Calculated properties

* Mn3CrTa4 (P4/mmm): r2SCAN formation energy -0.08 eV/atom
* PuNpLi2Br8 (P-1): r2SCAN+rVV10 formation energy -1.80 eV/atom
* La6AsP4 (Cmcm): r2SCAN+rVV10 formation energy -1.67 eV/atom
* CsAgYCl5 (C2/c): r2SCAN+rVV10 formation energy -2.11 eV/atom
* Sc8Rh2Al (Imm2): r2SCAN formation energy -0.47 eV/atom
* Nb10Sr3Ba2O30 (P1): r2SCAN formation energy -3.10 eV/atom
* Tl2HgSnI4 (C2/m): r2SCAN+rVV10 formation energy -0.54 eV/atom
* Os2RbCsO8 (C2/m): r2SCAN+rVV10 formation energy -1.33 eV/atom
* Sn2Zr3ScC2 (P3m1): r2SCAN formation energy -0.86 eV/atom
* Pu2NaRbCl8 (P2/m): r2SCAN+rVV10 formation energy -2.35 eV/atom
* SrLaCuRuO6 (Pc): r2SCAN+U formation energy -2.27 eV/atom
* KGdGeSe4 (P21): r2SCAN+rVV10 formation energy -1.30 eV/atom
* Rh2ScP2 (I4/mmm): r2SCAN formation energy -1.08 eV/atom
* PdLa2I2 (R-3m): r2SCAN+rVV10 formation energy -1.28 eV/atom
* K2TlTeS (P21/m): r2SCAN+rVV10 formation energy -0.92 eV/atom
* Sc2MnRb3S6 (C2/m): r2SCAN formation energy -1.67 eV/atom
* Y6GeAs5 (C2/m): r2SCAN formation energy -1.63 eV/atom
* CaY2Zn (P4/mmm): r2SCAN formation energy -0.13 eV/atom
* PdCa2Cl8 (C2/m): r2SCAN+rVV10 formation energy -1.72 eV/atom
* GaInCu (Pmmm): r2SCAN formation energy -0.03 eV/atom
* PdRbCsF4 (Pmmm): r2SCAN formation energy -2.38 eV/atom
* CaLaRh4In2 (P-6m2): r2SCAN formation energy -0.53 eV/atom
* Ba4KSb3O12 (Im-3m): r2SCAN formation energy -2.30 eV/atom
* H4O5S (P2_1/c): r2SCAN+rVV10 formation energy -1.21 eV/atom